DFT results

Task: estimate the r2SCAN meta-GGA result for F₁₂SrTl₄Zn₃ in Im-3m.
Answer: highest-frequency Zn NQR line 4.92 MHz

Q: What does r²SCAN+rVV10 shifted to the HSE06 gap give for Al₂Na₂STe₃ in C2?
A: The long-wavelength index of refraction is 2.31, the ε_∞ is 5.33, the n at 589 nm is 2.46, the Δn (long-wavelength limit) is 0.111, the birefringence (λ = 589 nm) is 0.136 and the Abbe no. is 12.

Task: estimate the r2SCAN meta-GGA result for PdAg4Au4 in I4/mmm.
Answer: density of states at the Fermi level with spin-orbit coupling 0.25 per eV per atom

Q: What does r2SCAN meta-GGA give for Hf₄PtRh₅ in C2/m?
A: The elastic constant C44 is 74.9 GPa, the elastic constant C55 is 79.7 GPa, the elastic constant C66 is 83.7 GPa, the elastic constant C15 is 14.6 GPa, the elastic constant C25 is 10.2 GPa and the elastic constant C35 is -15.5 GPa.